- gaseous WCl5(SMe2)⁺, singlet, cation of: pentachloro(dimethyl sulfide)tungsten: ωB97X-D3(BJ) Hirshfeld charge on the W atom 0.57 e, least positive Hirshfeld charge on one Cl atom -0.03 e, most positive Hirshfeld charge on one Cl atom 0.06 e, Hirshfeld charge on the dimethyl sulfide ligand 0.40 e
- 3C-SiC, Cd-on-Si substitution (Cd(Si)), defect charge +1, spin moment 3 μB, phonon-electron scattering not included: r2SCAN + T-matrix and Boltzmann transport (remark: this method missed its lab check on dopants that give free carriers; the defect's scattering is probably a little low; leaves out scattering by the defect's spin or reorientation; may not be converged in the phonon mesh) lattice thermal conductivity at 300 K (1e17 defects/cm³) 500 W/(m K), lattice thermal conductivity at 300 K (1e18 defects/cm³) 474 W/(m K), lattice thermal conductivity at 300 K (1e19 defects/cm³) 384 W/(m K), lattice thermal conductivity at 300 K (1e20 defects/cm³) 195 W/(m K)
- amorphous Si3N4 with 4.3 NH2 and 4.3 NH per nm², reaction C4H7O2* + H* → C3H8 + CO2* at a full inhibitor layer of butanoic acid (bound by nPrCOOH + NH2* → C4H7O2* + NH3; 4.3 per nm²), 1.16 nm² cell: ωB97M-V//r2SCAN+rVV10 (remark: r2SCAN+rVV10 missed its lab check on layers' densities and losses; its edge-sharing tetrahedra may be unusually reactive; one patch of a glass that a learned potential made; the slab has a lower form) activation barrier 4.01 eV, reaction energy (to the adsorbed products) 0.40 eV, reaction energy (to the separated products) 0.76 eV, desorption energy of the gaseous product 0.35 eV
- an isolated pair of neutral Re and Bi atoms, lowest electronic state found, head-on collision, by centre-of-mass energy: scalar-relativistic ωB97M-V (remark: not checked against measurements) distance of closest approach (at 300 eV) 1.046 Å, distance of closest approach (at 1000 eV) 0.793 Å, distance of closest approach (at 3000 eV) 0.596 Å
- 5-layer stack of WS2 in AbA BcB CaC AbA CaC stacking, stacking sequence read from the bottom up, capital letters denote anions: rev-vdW-DF2 (remark: not checked against measurements) mean electrostatic potential at layer 2's atoms minus layer 1's (from the bottom) -52.3 mV, mean electrostatic potential at layer 3's atoms minus layer 2's (from the bottom) -61.1 mV, mean electrostatic potential at layer 4's atoms minus layer 3's (from the bottom) -60.4 mV, mean electrostatic potential at layer 5's atoms minus layer 4's (from the bottom) 51.4 mV
- low-density a-InGaZnO4 model with ρ = 4.75 g·cm⁻³, O atom (bonded to 1 In, 1 Ga and 1 Zn; 2.46 Å from the defect) at an O vacancy holding two H (charge +2; as one H on metal and a hydroxyl; the missing O was bonded to 2 In, 1 Ga and 1 Zn; nearest metals Ga at 1.9 Å, In at 2.2 Å, In at 2.6 Å, Zn at 2.6 Å and Zn at 3.5 Å): LAK on r2SCAN geometries (remark: such values missed their lab check; a learned potential made the glass) quadrupole coupling C_Q of ¹⁷O 5.23 MHz
- hydroxylated monoclinic ZrO2(-111), with 4.5 bridging OH per nm², reaction [C5H13O2Si]* + Ru(tmm)(CO)3 → [C5H13O2Si]Ru(tmm)(CO)2* + CO (Ru(tmm)(CO)3 = tricarbonyl(trimethylenemethane)ruthenium) at a full inhibitor layer of trimethoxy(propyl)silane (bound by Si(nPr)(OMe)3 + H* → SiC5H13O2* + CH4O; 2.3 per nm²), less one molecule per cell,, 1.33 nm² cell, gas at 10 Pa: transition-state theory on rev-vdW-DF2//r2SCAN+rVV10 (remark: not checked against measurements; from a constrained structure, not a true saddle; with estimated vibrations) log10 of the rate constant of the reaction from the adsorbed state in s⁻¹ (250 °C) -22.5
- amorphous HfO2 surface with an OH density of 6.7 nm⁻², reaction O-[C3H9Si]* + HfCp(NMe2)3 → O-Hf(C5H5)(NMe2)2* + [C3H9Si]NMe2 (HfCp(NMe2)3 = (cyclopentadienyl)tris(dimethylamido)hafnium) at a full inhibitor layer of (dimethylamino)trimethylsilane (bound by SiMe3(NMe2) + H* → SiC3H9* + C2H7N; 2.5 per nm²), less one molecule per cell,, lateral cell area: 1.19 nm²: r2SCAN+rVV10 (remark: not checked against measurements; from a constrained structure, not a true saddle; one patch of a glass that a learned potential made; the true top may be higher) transition-state energy (relative to the separated reactants) 0.77 eV, activation barrier (from the adsorbed state) 1.90 eV